Computed values

- Ga2GeS (space group I-42d), (110) surface plane, thickness t = 15.8 Å: PBEsol+D3 electron affinity χ 3.88 eV